compound; space group; system; theory; remark; result
wurtzite InN; -; As_{In}, charge +2, no free-carrier scattering, averaged over directions; HSE06 (partly with r²SCAN force constants) + T-matrix and Boltzmann transport; "the same calculation in r2SCAN missed its lab check on dopants that give free carriers; the defect's scattering is probably a little low"; "n_defect for a 10% reduction in κL at 300 K 5.6e+18 cm^-3; n_defect for a 50% reduction in κL at 300 K 1.2e+20 cm^-3"
3C-SiC; F-43m; B_{Si}, charge -1, no free-carrier scattering; r²SCAN + T-matrix and Boltzmann transport; "this method missed its lab check on dopants that give free carriers; the defect's scattering is probably a little low"; "n_defect for a 10% reduction in κL at 300 K 4.7e+19 cm^-3; n_defect for a 50% reduction in κL at 300 K 9.6e+20 cm^-3"
zinc blende BP; F-43m; Sn_{B}, charge +1, no free-carrier scattering; HSE06 (partly with r²SCAN force constants) + T-matrix and Boltzmann transport; "the same calculation in r2SCAN missed its lab check on dopants that give free carriers; from a small supercell, whose images affect the defect strongly"; "n_defect for a 10% reduction in κL at 300 K 1.1e+18 cm^-3; n_defect for a 50% reduction in κL at 300 K 2.6e+19 cm^-3"
diamond-cubic Ge; Fd-3m; Cu_{Ge}, charge -3, no free-carrier scattering; PBEsol (partly with r²SCAN force constants) + T-matrix and Boltzmann transport; "the same calculation in r2SCAN missed its lab check on dopants that give free carriers; from a small supercell, whose images affect the defect strongly; the host's gap nearly or wholly closes in this functional; sensitive to a small gap between the defect's levels"; "n_defect for a 10% reduction in κL at 300 K 1.2e+19 cm^-3; n_defect for a 50% reduction in κL at 300 K 2.3e+20 cm^-3"
bixbyite In2O3; Ia-3; Ta_{In}, C2-symmetric In site, charge +2, no free-carrier scattering; PBEsol (partly with r²SCAN force constants) + T-matrix and Boltzmann transport; "the same calculation in r2SCAN missed its lab check on dopants that give free carriers; the defect's scattering is probably a little low"; n_defect for a 10% reduction in κL at 300 K 9.3e+19 cm^-3
zinc-blende AlAs; F-43m; Sb on Al's site, charge +2, no free-carrier scattering; r²SCAN + T-matrix and Boltzmann transport; "this method missed its lab check on dopants that give free carriers; the defect's scattering is probably a little low"; "n_defect for a 10% reduction in κL at 300 K 3e+18 cm^-3; n_defect for a 50% reduction in κL at 300 K 4.1e+19 cm^-3"
alpha-Al2O3; R-3c; As on Al's site, charge +2, no free-carrier scattering, averaged over directions; r²SCAN + T-matrix and Boltzmann transport; "this method missed its lab check on dopants that give free carriers; the defect's scattering is probably a little low"; "n_defect for a 10% reduction in κL at 300 K 4.8e+19 cm^-3; n_defect for a 50% reduction in κL at 300 K 9e+20 cm^-3"
diamond cubic Si; -; vanadium in an interstitial position, charge +2, 3 unpaired electrons, no free-carrier scattering; HSE06 (partly with r²SCAN force constants) + T-matrix and Boltzmann transport; "the same calculation in r2SCAN missed its lab check on dopants that give free carriers; leaves out scattering by the defect's spin or reorientation"; "n_defect for a 10% reduction in κL at 300 K 1.1e+19 cm^-3; n_defect for a 50% reduction in κL at 300 K 1.6e+20 cm^-3"
C; Fd-3m; B on C's site, charge -1, no free-carrier scattering; r²SCAN + T-matrix and Boltzmann transport; this method missed its lab check on dopants that give free carriers; n_defect for a 10% reduction in κL at 300 K 8e+19 cm^-3
wurtzite GaN; -; Mg_{i}, charge +2, no free-carrier scattering, averaged over directions; PBEsol (partly with r²SCAN force constants) + T-matrix and Boltzmann transport; "the same calculation in r2SCAN missed its lab check on dopants that give free carriers; the defect's scattering is probably a little low"; "n_defect for a 10% reduction in κL at 300 K 5.7e+18 cm^-3; n_defect for a 50% reduction in κL at 300 K 1.1e+20 cm^-3"
zinc-blende GaAs; F-43m; vacancy on As's site, charge +3, no free-carrier scattering; r²SCAN + T-matrix and Boltzmann transport; "this method missed its lab check on dopants that give free carriers; the defect's scattering is probably a little low; a lower structure may have been missed; this charge state may not be the stable one"; "n_defect for a 10% reduction in κL at 300 K 3.6e+18 cm^-3; n_defect for a 50% reduction in κL at 300 K 4.8e+19 cm^-3"
zinc blende GaP; F-43m; O_{i}, neutral; r²SCAN + T-matrix and Boltzmann transport; "this method missed its lab check; rough, as an atom is too loosely held to be harmonic"; "n_defect for a 10% reduction in κL at 300 K 7.9e+18 cm^-3; n_defect for a 50% reduction in κL at 300 K 1.1e+20 cm^-3"
zinc blende Ge0.5Si0.5; F-43m; Cr_{Ge}, ordered model, neutral, 2 unpaired electrons; r²SCAN + T-matrix and Boltzmann transport; "this method missed its lab check; leaves out scattering by the defect's spin or reorientation; the real, disordered material conducts heat much less well"; "n_defect for a 10% reduction in κL at 300 K 5.2e+18 cm^-3; n_defect for a 50% reduction in κL at 300 K 7e+19 cm^-3"
w-AlN; -; Sb_{Al}, charge -2, no free-carrier scattering, averaged over directions; HSE06 (partly with r²SCAN force constants) + T-matrix and Boltzmann transport; "the same calculation in r2SCAN missed its lab check on dopants that give free carriers; the defect's scattering is probably a little low; from a small supercell, whose images affect the defect strongly"; "n_defect for a 10% reduction in κL at 300 K 1.3e+18 cm^-3; n_defect for a 50% reduction in κL at 300 K 2e+19 cm^-3"
wurtzite BeO; P63mc; S_{O}, neutral, averaged over directions; HSE06 (partly with r²SCAN force constants) + T-matrix and Boltzmann transport; the same calculation in r2SCAN missed its lab check; "n_defect for a 10% reduction in κL at 300 K 1.2e+19 cm^-3; n_defect for a 50% reduction in κL at 300 K 1.6e+20 cm^-3"
m-HfO2; -; Mo_{Hf}, charge +2, no free-carrier scattering, averaged over directions; r²SCAN + T-matrix and Boltzmann transport; "this method missed its lab check on dopants that give free carriers; the defect's scattering is probably a little low; the host's anharmonic force constants fit less well than usual"; n_defect for a 10% reduction in κL at 300 K 9.3e+19 cm^-3